Simulation summary

Crystal  Case  Theory  Remark  Result
amorphous InGaZnO4 with 7.7 HBr nm⁻² adsorbed on the clean surface  1.16 nm² cell  r2SCAN+rVV10  a rebuilt layer, which a real surface needn't reach; one patch of a glass that a learned potential made  pre-modification mean Bader charge of surface Zn that becomes bonded to 1 added Br 1.30 e; final-state mean Bader charge of surface zinc bonded to 1 added Br 1.25 e; avg. Zn-O back bond length, surface before modification, intact bonds, surface Zn with 1 added Br 1.929 Å; mean d(Zn–O) of intact back bonds, post-modification, surface Zn with 1 added Br 1.946 Å
initially clean amorphous HfO2 with 10.0 O atoms per nm² each replaced by 2 F  1.20 nm² cell  r2SCAN+rVV10  a rebuilt layer, which a real surface needn't reach; one patch of a glass that a learned potential made; the slab may be too thin  pre-modification mean Bader charge of surface Hf that becomes bonded to 1 added F 2.70 e; final-state mean Bader charge of surface hafnium bonded to 1 added F 2.74 e; avg. Hf-O back bond length, surface before modification, intact bonds, surface Hf with 1 added F 2.160 Å; mean d(Hf–O) of intact back bonds, post-modification, surface Hf with 1 added F 2.149 Å
a rearranged form of fluorinated rutile TiO2(110), with terminal F and bridging F, after adsorbing 0.9 HF per nm²  1.15 nm² cell  r2SCAN+rVV10  sensitive to the slab's thickness  pre-modification mean Bader charge of surface O that becomes bonded to 1 added H -0.99 e; final-state mean Bader charge of surface oxygen bonded to 1 added H -1.21 e; avg. O-Ti back bond length, surface before modification, intact bonds, surface O with 1 added H 1.808 Å; mean d(O–Ti) of intact back bonds, post-modification, surface O with 1 added H 1.992 Å
hydroxylated α-Al2O3(0001) (15.3 nm⁻² bridging OH) with 5.1 nm⁻² of the OH exchanged for Br  1.37 nm² cell  r2SCAN+rVV10  a rebuilt layer, which a real surface needn't reach  average Bader atomic charge before the modification, for lifted surface Al bonded to 3 of the added Br 2.60 e; final mean Bader charge on lifted surface Al with 3 bonds to added Br 2.45 e